DFT results

With r²SCAN, we obtain for the Te(I) defect in MgH₄O₂I₂ (C2/m) (1-in-6 replacement) a total magnetic moment per cell of 1 Bohr magnetons and a maximum site-projected spin moment of 0.384 Bohr magnetons.

Calculations on the Hg(Na) defect (site 3 of 3) in Na₃InCl₆ (R3) (1-in-9 replacement) with PBEsol (remark: doubtful: the moment doesn't fit the electron count, so bands are partly filled on this k-mesh) yield a total magnetic moment per cell of 0.777 Bohr magnetons and a maximum site-projected spin moment of 0.309 Bohr magnetons.

With r²SCAN, we obtain for Fe substituting for B (site 2 of 4) in B3Si (Imma) (1 in 48) a total magnetic moment per cell of 1 Bohr magnetons and a maximum site-projected spin moment of 0.998 Bohr magnetons.

Calculations on the S(Sb) defect in Al₄As₃Sb (I2₁2₁2₁) (1-in-4 replacement) with HSE06 (remark: doubtful) yield a total magnetic moment per cell of 0.000 Bohr magnetons and a maximum site-projected spin moment of 0.000 Bohr magnetons.

With r²SCAN+rVV10, we obtain for the v(Mg)⁰ defect (site 1 of 3) in Mg₅NiO₆ (C2/m) (simulation box of 36 atoms) a total magnetic moment per cell of 4 Bohr magnetons and a maximum site-projected spin moment of 1.396 Bohr magnetons.

With SCAN+rVV10, we obtain for a neutral I vacancy (5-fold site) in alpha-Cs2CdI4 (P21/m) (28-atom cell) (remark: doubtful) a total magnetic moment per cell of 0.999 Bohr magnetons.

With DD-RSH-CAM, we obtain for the In(Mg) defect in MgPtO₃ (R3c) (1-in-8 replacement) (remark: doubtful) a total magnetic moment per cell of 0.499 Bohr magnetons and a maximum site-projected spin moment of 0.147 Bohr magnetons.

Calculations on the Ag(Hg) defect (site 2 of 2) in MgHgZnS₃ (P3m1) (1-in-6 replacement) with PBEsol (remark: doubtful: the moment doesn't fit the electron count, so bands are partly filled on this k-mesh) yield a total magnetic moment per cell of 0.548 Bohr magnetons and a maximum site-projected spin moment of 0.080 Bohr magnetons.

Calculations on the Hg(Al)⁰ defect in KHg₂AlS₄ (I222) (simulation box of 32 atoms) with LDA (remark: doubtful: the moment doesn't fit the electron count, so bands are partly filled on this k-mesh) yield a total magnetic moment per cell of 0.565 Bohr magnetons and a maximum site-projected spin moment of 0.054 Bohr magnetons.

Calculations on the Hᵢ⁰ defect in KNa₂YI₆ (R3) (simulation box of 30 atoms) with mBEEF yield a total magnetic moment per cell of 1 Bohr magnetons and a maximum site-projected spin moment of 0.226 Bohr magnetons.

With r²SCAN, we obtain for the Nb(Si) defect in β-Si₃N₄ (x_Nb = 16.7%) (remark: doubtful) a total magnetic moment per cell of 0.250 Bohr magnetons.

Calculations on the Al(Ge) defect in Ge₂SiN₄ (I4̄2d) (x_Al = 25%) with PBEsol+D3(BJ) yield a total magnetic moment per cell of 0.999 Bohr magnetons and a maximum site-projected spin moment of 0.056 Bohr magnetons.

With LDA, we obtain for the v(As)⁰ defect (site 2 of 2) in Ga₄As₃Sb (Pmm2) (simulation box of 32 atoms) (remark: doubtful: the moment doesn't fit the electron count, so bands are partly filled on this k-mesh) a total magnetic moment per cell of 0.614 Bohr magnetons and a maximum site-projected spin moment of 0.122 Bohr magnetons.

With TASK, we obtain for the Sb(Ge) defect in Cs₂GeP₂ (Ibam) (1-in-6 replacement) a total magnetic moment per cell of 1.008 Bohr magnetons and a maximum site-projected spin moment of 0.096 Bohr magnetons.

With PBEsol, we obtain for the Ga(V) defect in Sr₃V₂O₈ (R3̄m) (1-in-4 replacement) a total magnetic moment per cell of 2 Bohr magnetons and a maximum site-projected spin moment of 0.445 Bohr magnetons.

Calculations on the Ta(Zr) defect in L21 Zr₂TiAl (1-in-16 replacement) with PBEsol (remark: doubtful) yield a total magnetic moment per cell of 10.94 Bohr magnetons.